Computed values

DFT (r2SCAN) predicts that GaRuLa in Pnma, #62 has a per-atom electron population of the occupied La(5d) states of 2.2, a band center ε_5d − EF of occupied La states of -2.37 eV, a per-atom electron population of the occupied La(4f) states of 0.2, a band center ε_4f − EF of occupied La states of -1.40 eV, a per-atom electron population of the occupied Ru(4d) states of 7.5 and a band center ε_4d − EF of occupied Ru states of -1.73 eV.

r2SCAN+rVV10 gives C6H3Cl2OTl in P2_1/c, #14 a per-atom electron population of the occupied C(2p) states of 2.7, a DOS-weighted average of E − E_VBM over occupied C 2p states of -5.28 eV, a per-atom electron population of the occupied O(2p) states of 4.7, a DOS-weighted average of E − E_VBM over occupied O 2p states of -3.75 eV, a per-atom electron population of the occupied Cl(3p) states of 5.0 and a DOS-weighted average of E − E_VBM over occupied Cl 3p states of -3.89 eV.

DFT (r2SCAN) predicts that K2SrCaF6 in P21/c has an average Bader charge of K of 0.89 e, an average Bader charge of Sr of 1.70 e, an average Bader charge of Ca of 1.67 e and an average Bader charge of F of -0.86 e.

hybrid DFT (HSE06) predicts that Cs3LiCr2Br9 in P-3m1 has a theoretical band gap of 0.4 eV.

DFT (r2SCAN) predicts that ZnPtYCa in Amm2, #38 has a Fermi-level density of states of 0.60 per eV per atom.

DFT (r2SCAN) predicts that Al3Pt2NiHf3 in P-62m, #189 has a density of states at the Fermi energy including spin-orbit interaction of 0.21 per eV per atom and an E_coh (SOC) of 5.83 eV per atom.

DFT (r2SCAN) gives Sn2PtAc in Cmcm, #63 a density of states at the Fermi energy including spin-orbit interaction of 0.38 per eV per atom.

hybrid DFT (HSE06) predicts that La2SrO4 in Pnma, #62 has a theoretical minimum vertical gap between the valence and conduction bands of 4.75 eV and a theoretical band gap including spin-orbit coupling of 4.67 eV.

r2SCAN+rVV10 shifted to the HSE06 gap gives Cs2Te3 in Cmc2_1, #36 a theoretical blueshift of the absorption onset from the bandgap of 0.10 eV, a photon energy hν at the 10 per micron onset of direct absorption of 1.48 eV and a limiting efficiency of a 0.5-micrometre-thick solar cell based on the direct absorption spectrum of 29.3 %.

DFT (r2SCAN) gives TiZr5 in Amm2, #38 a width of the photon-energy range with hyperbolic dispersion of 0.00 eV and an interband ε2 averaged over 800–2500 nm of 48.

r2SCAN+rVV10 gives C21H15BiO6 in R3, #146 a shear modulus of 7.1 GPa, a tensile modulus of 18.5 GPa, a negative ratio of transverse to axial strain of 0.30, a crystallographic density Dx of 2.26 g/cm^3, a bulk modulus under hydrostatic loading of 15.1 GPa and a Ranganathan–Ostoja-Starzewski anisotropy index of 2.0.

r2SCAN+rVV10 gives C12H26N2O10 in P-1, #2 an electron DOS effective mass of 8.1 m_e, a conduction band effective density of states Nc at room temperature of 5.8e+20 cm^-3, a spacing of the two lowest CBs of 0.18 eV, an effective hole mass for density of states calculations of 21 m_e, an effective density of states in the valence band at room temperature of 2.4e+21 cm^-3 and an E(VB) − E(VB−1) of 0.08 eV.